| compound | symmetry | system | functional | remark | result |
|---|---|---|---|---|---|
| baddeleyite (zirconium dioxide) | - | interstitial H atom paired with a Nb-on-Zr substitution, charge +1, spin 1/2, about C1 symmetry, nucleus: O with 1 H at 1.93 Å, 1 Nb at 2.05 Å and 2 Zr at 2.10 to 2.16 Å, 2.05 Å from the atom with the most spin | HSE06 | - | isotropic ¹⁷O hyperfine coupling a 2.32 MHz; axial ¹⁷O hyperfine coupling b (A∥ = a + 2b) -3.91 MHz; quadrupole coupling eQVzz/h of ¹⁷O -1.67 MHz; field-gradient asymmetry η 0.38; net spin on the atom (in its Voronoi cell) 0.032 electrons; net p spin on the atom (in its PAW sphere) 0.005 electrons |
| baddeleyite-type hafnia | - | Sc-on-Hf substitution paired with a Nb-on-Hf substitution, charge +1, spin 1/2, about C1 symmetry, nucleus: O with 2 Hf at 2.04 Å and 1 Sc at 2.13 Å, 2.71 Å from the atom with the most spin | HSE06 | - | isotropic ¹⁷O hyperfine coupling a -7.05 MHz; axial ¹⁷O hyperfine coupling b (A∥ = a + 2b) -8.17 MHz; quadrupole coupling eQVzz/h of ¹⁷O 0.99 MHz; field-gradient asymmetry η 0.50; net spin on the atom (in its Voronoi cell) 0.046 electrons; net s spin on the atom (in its PAW sphere) 0.001 electrons |
| magnesium oxide | - | Mg vacancy paired with a Ga-on-Mg substitution, charge 0, spin 1/2, about Cs symmetry, nucleus: O with 5 Mg at 2.00 to 2.06 Å, 3.05 Å from the atom with the most spin, mean of 2 alike | DD-PBE0 on HSE06 geometries | HSE06, which gave the structure, may spread the hole too far | isotropic ¹⁷O hyperfine coupling a -3.37 MHz; axial ¹⁷O hyperfine coupling b (A∥ = a + 2b) -3.96 MHz; quadrupole coupling eQVzz/h of ¹⁷O 1.19 MHz; net spin on the atom (in its Voronoi cell) 0.021 electrons |
| sapphire (aluminum oxide) | - | Ge-on-Al substitution paired with a Ca-on-Al substitution, charge +2, spin 1, about C1 symmetry, nucleus: O with 4 Al at 1.88 to 2.15 Å and 1 O at 2.13 Å, 7.14 Å from the atom with the most spin | HSE06 | - | isotropic ¹⁷O hyperfine coupling a -29.1 MHz; axial ¹⁷O hyperfine coupling b (A∥ = a + 2b) -39.7 MHz; quadrupole coupling eQVzz/h of ¹⁷O -8.30 MHz; field-gradient asymmetry η 0.39; net spin on the atom (in its Voronoi cell) 0.482 electrons; net s spin on the atom (in its PAW sphere) 0.011 electrons |
| cubic yttria | - | Zn-on-Y substitution, charge +1, spin 1, on the Y site with 6 O at a mean 2.28 Å, about C2 symmetry, nucleus: O with 1 Zn at 2.17 Å and 3 Y at 2.32 to 2.38 Å, 2.94 Å from the atom with the most spin, mean of 2 alike | r²SCAN on HSE06 geometries | a lower, rearranged state exists; in a test radical the isotropic part was over 25% off the all-electron value | isotropic ¹⁷O hyperfine coupling a -7.36 MHz; axial ¹⁷O hyperfine coupling b (A∥ = a + 2b) 4.29 MHz |
| rutile TiO2 | P42/mnm | Ta on Ti's site, charge 0, spin 1/2, about C2v symmetry, nucleus: O with 3 Ti at 1.86 to 2.03 Å, 2.03 Å from the atom with the most spin, mean of 2 alike, the higher in isotropic coupling's size of 2 such | HSE06 | the defect's images may have set the spin's place | isotropic ¹⁷O hyperfine coupling a 6.03 MHz; axial ¹⁷O hyperfine coupling b (A∥ = a + 2b) -2.69 MHz; net spin on the atom (in its Voronoi cell) 0.014 electrons; net s spin on the atom (in its PAW sphere) -0.001 electrons; net p spin on the atom (in its PAW sphere) -0.008 electrons |
| ordered Hf0.5Zr0.5O2 | Pc, monoclinic | O vacancy paired with a W-on-Hf substitution, polar orthorhombic phase, Hf and Zr in alternate (001) planes, charge -1, spin 1/2, on the O site with 1 Hf and 2 Zr at a mean 2.11 Å, about C1 symmetry, nucleus: O with 1 Hf at 2.06 Å, 1 W at 2.06 Å and 1 Zr at 2.26 Å, 2.06 Å from the atom with the most spin | DD-PBE0 on HSE06 geometries | this charge is never the stable one; the ground state is unsure | isotropic ¹⁷O hyperfine coupling a -2.15 MHz; axial ¹⁷O hyperfine coupling b (A∥ = a + 2b) -6.76 MHz; net spin on the atom (in its Voronoi cell) 0.059 electrons |
| rutile germania | P4_2/mnm, tetragonal | Y-on-Ge substitution, charge 0, spin 1/2, about Cs symmetry, nucleus: O with 3 Ge at 1.88 to 1.93 Å, 2.58 Å from the atom with the most spin, mean of 2 alike | DD-PBE0 on HSE06 geometries | - | isotropic ¹⁷O hyperfine coupling a -7.21 MHz; axial ¹⁷O hyperfine coupling b (A∥ = a + 2b) -7.79 MHz; quadrupole coupling eQVzz/h of ¹⁷O 7.60 MHz; net spin on the atom (in its Voronoi cell) 0.041 electrons |